When ordered ZnS0.5Se0.5 (space group Cm) is calculated with MACE-MPA-0 (machine-learned potential), the volume is 22.0 Å³/atom.
When rutile VO2 (space group P42/mnm) (no spin) is calculated with DFT (PBEsol), the density of states within about 0.4 eV of the Fermi level is 0.750 states/eV per atom and the energy relative to the ferromagnetic start is 44.77 meV per V atom.
When Al1 As2 Ga2 P1 (space group Pm) is calculated with DFT (PBE), the formation energy is -0.42 eV/atom.
When IrCu intermetallic (space group P-6m2) ((0001) in-plane biaxial strain of +1.5%) is calculated with DFT (PBE) (remark: doubtful), the mean in-plane stress, positive in tension is 6.861 GPa.
We ran PET-OMat-S (machine-learned potential) on the cobalt nickel silicide CoNi4Si10 (space group Immm) and found that its shear modulus (Hill average) is 44.99 GPa and its Young's modulus (Hill average) is 122.2 GPa.
When ordered In0.5Ga0.5O (space group R3m) is calculated with SevenNet-0+D3(BJ) (machine-learned potential), the formation energy is -1.29 eV/atom.
When Al2 In4 N5 P1 (space group Cm) ((001) in-plane biaxial strain of +1.2%) is calculated with r²SCAN+rVV10, the density of states within about 0.4 eV of the Fermi level is 0.052 states/eV per atom.
When B2NP (space group P3m1) (+1% uniaxial strain along [0001]) is calculated with HSEsol, the calculated band gap is 0.87 eV.
We ran r2SCAN meta-GGA on the sodium manganese iron oxide Na14MnFeO9 (space group P3) and found that its calculated gap between filled and empty bands at the mesh's k-points, which can be wider than the band gap (0 if under 0.1 eV) is 0.00 eV.
When theta-Ni2Si (space group P63/mmc) is calculated with DFT (PBE), the density of states within about 0.2 eV of the Fermi level is 0.577 states/eV per atom.
We ran HSE03 on a 2D sheet of tungsten selenide WSe2 (strained +0.5% along both in-plane axes) and found that its electron affinity is 3.67 eV.
We ran SevenNet-0 (machine-learned potential) on the lanthanum bismuth aluminum oxide LaBiAl2O6 (space group I-42m) (-1.5% [001] uniaxial strain, lateral dimensions fixed) and found that its energy relative to the unstrained cell is 2.348 meV/atom and its uniaxial stress, positive in tension is -4.611 GPa.